Computed values

compound, space group, case, theory, remark, result
Sr3Al2SnGe (strontium aluminum tin germanide), "Imm2, no. 44", "(100)-oriented surface, 6.5 Å thick film", HSE06, -, "near-Fermi-level density of states (DOS, window half-width ≈ 0.2 eV) 0.476 states/eV per atom"
GdPtSi (gadolinium platinum silicide), "I4_1md, no. 109", "(110)-oriented surface, 4.3 Å thick film", r2SCAN, -, "near-Fermi-level density of states (DOS, window half-width ≈ 0.2 eV) 0.651 states/eV per atom; degree of spin polarisation around E_F 41.44 %; largest local spin magnetic moment μ_spin 6.918 μB"
Ru4Co3Ir5 intermetallic, "C2, no. 5", -, r2SCAN, "doubtful: the cells may be in different spin or electronic states, so their differences needn't come from the stated change", mixing enthalpy with respect to Immm RuCo2 and Immm RuIr2 -44.20 meV/atom
CaFeC, -, "(100) film, about 12 Å thick (on the ordered crystal's own axes), with Cd for the outermost Ca", LDA, -, work function Φ 4.61 eV
GdNbO4 (gadolinium niobium oxide), "P2/c, no. 13", "(001)-oriented surface, 10.6 Å thick film", HSE06, -, electron affinity χ 3.08 eV
Nb5Cu4Si4, I4/m, "Pd substituting for Cu, 1 in 12", WC, doubtful: it includes the strain energy of another functional's geometry, substitution energy E_sub -0.43 eV
GeSiC, "P1, no. 1", "neutral Si-on-Ge antisite (site 1 of 4), supercell size: 48 atoms", r2SCAN, -, average outward breathing displacement of the defect's nearest neighbours -0.037 angstrom; maximum displacement of a host atom from its unrelaxed position 0.051 angstrom
LiBaInCl6 (lithium barium indium chloride), "P312, no. 149", "Se incorporated on the Cl sublattice, 5.56% Se substitution", MVS, -, total magnetic moment per cell 1.022 μB; largest local spin magnetic moment μ_spin 0.555 μB
ZnSnBi2, I-42d, -, r2SCAN, -, ΔE_f 0.05 eV/atom
CrAl intermetallic, "Imma, no. 74", "(110)-oriented surface, 3.7 Å thick film", HSE06, -, calculated VBM–CBM gap 0.00 eV
Y2Pd6P3 (yttrium palladium phosphide), "P31m, no. 157", "As incorporated on the P sublattice, 1 in every 9 substituted", r²SCAN+D3(BJ)-ATM, -, "near-Fermi-level density of states (DOS, window half-width ≈ 0.4 eV) 0.407 states/eV per atom"
PdAuIn4 intermetallic, "P4/mmm, no. 123", -, HSE06, doubtful: it includes the strain energy of another functional's geometry, ΔE_f -0.41 eV/atom
InGaTe3 (indium gallium telluride), "P2_1/c, no. 14", "(010)-oriented surface, 8.1 Å thick film", WC, doubtful: it includes the strain energy of another functional's geometry, γ_surf 0.16 J/m2
IrCoGe2 (iridium cobalt germanide), "Fm-3m, no. 225", "(110)-oriented surface, 8.5 Å thick film", SCAN+rVV10, -, work function Φ 4.86 eV
Ga6Al2N7P, "P3m1, no. 156", "neutral P-on-N antisite (site 5 of 7), supercell size: 48 atoms", PBEsol, -, "near-Fermi-level density of states (DOS, window half-width ≈ 0.4 eV) 0.064 states/eV per atom"
CsRbLi2Br4, Imm2, -, PBEsol+D3, -, ΔE_f -1.99 eV/atom
BaPtZn3 intermetallic, "Cmc2_1, no. 36", "(110)-oriented surface, 8.1 Å thick film", HSE06, -, work function Φ 2.40 eV
Pt9AlSn2 intermetallic, "P4/mmm, no. 123", "neutral Pt vacancy (site 3 of 4), supercell size: 24 atoms", r²SCAN+rVV10+SOC, -, "near-Fermi-level density of states (DOS, window half-width ≈ 0.4 eV) 0.416 states/eV per atom"
CrPt2Ni intermetallic, "I-4m2, no. 119", -, r2SCAN, -, "near-Fermi-level density of states (DOS, window half-width ≈ 0.4 eV) 1.029 states/eV per atom; degree of spin polarisation around E_F -17.63 %; largest local spin magnetic moment μ_spin 3.084 μB"
Sr2PdNi3Ge4 (strontium palladium nickel germanide), "C222, no. 21", "Al incorporated on the Ge sublattice (site 1 of 3), 1 in every 12 substituted", PBEsol, -, substitution energy E_sub 0.13 eV
(100) LaCoGeN surface, "P4/nmm, no. 129", 5.7 Å thick film, HISS, -, largest local spin magnetic moment μ_spin 1.920 μB
LaY4, R-3m, "(10-11) surface, 9.2 Å film", r2SCAN, -, calculated VBM–CBM gap 0.00 eV
TiCo2Si (titanium cobalt silicide), -, "thin film exposing the (110) face, ~8 Å thick, outermost Co replaced by Ni", HSEsol, doubtful, largest local spin magnetic moment μ_spin 1.489 μB
SnPbSeTe, "C2, no. 5", -, r2SCAN, -, mixing enthalpy with respect to Pmm2 Pb2SeTe and Pmm2 Sn2SeTe 0.859 meV/atom